r²SCAN+U run on BaMnFeF7 [P21/c, No. 14] finished: 5p-projected electron count per Ba site in the occupied bands = 6.0, barium 5p band centre (filled states only, valence band top at zero) = -11.25 eV, 3d-projected electron count per Mn site in the occupied bands = 5.1, manganese 3d band centre (filled states only, valence band top at zero) = -1.77 eV, 3d-projected electron count per Fe site in the occupied bands = 5.5, iron 3d band centre (filled states only, valence band top at zero) = -7.00 eV
r²SCAN run on ScCoSi2 [Pnma, No. 62] finished: volume-normalized absorption cross section of a small nanosphere in water (400–700 nm) = 11 μm²/μm³, volume-normalized absorption cross section of a small nanosphere in water (700–1350 nm) = 3.3 μm²/μm³
r²SCAN run on Ag5In2Ga4 [C2/m, No. 12] finished: interband part of Im ε(ω) at a photon energy of 0.5 eV = 111, interband part of Im ε(ω) at a photon energy of 0.75 eV = 80, interband part of Im ε(ω) at a photon energy of 1 eV = 70, interband part of Im ε(ω) at a photon energy of 1.25 eV = 60, interband part of Im ε(ω) at a photon energy of 1.5 eV = 36, interband part of Im ε(ω) at a photon energy of 2 eV = 21
r²SCAN run on Y3Pd13B2 [P6/mmm, No. 191] finished: CIE 1976 lightness = 80, a* = 3, CIELAB b* (+ yellow, − blue) = 2, CIE 1976 a,b chroma = 3